rev-vdW-DF2//r2SCAN+rVV10 gives the etch step HF(g) → HF (on 1 Ni) (HF splitting its H-F bond, starting over Ni and O) on (100)-oriented NiO with a clean surface (1.38 nm² cell) (remark: not checked against measurements; no Hubbard U) a reaction energy of the same dissociation from separated reactants to the lowest-energy product found (bonding may differ from the equation) of -0.51 eV.
RPBE//r2SCAN+rVV10 predicts that the etch step *InCl2 + Cl2(g) → *InCl2-Cl + Cl (on 1 As and 1 In) (Cl2 splitting its Cl-Cl bond; once the site has reacted with 2 Cl2) on (110)-oriented In0.5Ga0.5As with a clean surface (1.46 nm² cell) (remark: not checked against measurements; the alloy is an ordered stand-in) has a reaction energy of the same dissociation from separated reactants to the lowest-energy product found (bonding may differ from the equation) of -1.83 eV.
RPBE//r2SCAN+rVV10 predicts that the etch step HF(g) → F (on 1 Hf) + H (on 1 O) (HF splitting its H-F bond, starting over Hf and O) on amorphous HfO2 with 6.7 OH per nm² (1.19 nm² cell) (remark: not checked against measurements; one patch of a glass that a learned potential made; other bonds change too) has a reaction energy of the same dissociation from separated reactants to the lowest-energy product found (bonding may differ from the equation) of -0.55 eV.
r2SCAN+rVV10 predicts that the etch step *AsH + HF(g) → F (on 1 Ga) + *AsH-H (HF splitting its H-F bond) on GaAs(110), with one OH on each top Ga and one H on each top As (1.35 nm² cell) (remark: not checked against measurements; an adsorbed atom ends beneath the surface; other bonds change too; the surface is metastable, as it has a lower form) has a reaction energy of the same dissociation from separated reactants to the lowest-energy product found (bonding may differ from the equation) of -0.24 eV.